Simulation summary

Compound  Space group  System  lab value  Theory  Calculated band-gap energy [eV]
Pb8S6SeTe  R-3m, #166  -1% uniaxial deformation along [0001]  -  WC  0.30
Ga2TeSe  -  sheet, +2% in-plane uniaxial strain perpendicular to the shortest lattice vector, other dimensions fixed  -  LDA  1.07
zinc lead oxide Zn3Pb5O8  P4mm, #99  cell parameters taken from Zn3Sn5O8  -  PBE+D3(BJ)  0.40
silver thorium nitride Ag2ThN2  P-3, #147  at 6 GPa  -  optB88-vdW  0.57
tantalum niobium tungsten selenide TaNbW2Se8  P-6m2, #187  uniaxial strain ∥ [11-20]: -1.5%, transverse dimensions constant  -  r2SCAN+D3(BJ)  0.00
Pt-Ni-Cu compound PtNi2Cu4  R3m, #160  -  -  PBE  0.00
wurtzite BP  P63mc  +3% uniaxial strain along [11-20]  unstrained BP (adamantine, F-43m): band gap = 2.0 eV (300 K)  GFN1-xTB (tight binding)  2.27
CsLiZnF4  P4/mmm  at 8 GPa  -  mBJ  6.50
yttrium scandium indium nitride YSc6InN8  Pm, #6  -  -  HSE06  1.22
InGaPSb  Pmm2, #25  -  -  r²SCAN  0.00
Ni-In-Al compound Ni4In3Al3  P2/m, #10  -1.2% uniaxial deformation along [100]  -  PW91  0.00
GaAlN2  Cm  -  -  GW (G0W0@PBE)  3.98
scandium bismuth iron oxide ScBi2FeO6  R3, #146  biaxially strained by +3% in the (0001) plane, cell otherwise fixed  -  PBE0  4.09
Mo4SSeTe6  -  sheet  -  vdW-DF-cx  0.00
ScSi2TaO8  I-4m2, #119  uniaxial strain ∥ [001]: +2%, transverse dimensions constant  -  r²SCAN  3.89
strontium selenide  Fm-3m, #225  cell parameters taken from SrTe  unstrained SrSe (NaCl structure, Fm-3m): band gap = 3.81 eV (2 K, indirect, X-Gamma)  HSE06@PBE  3.10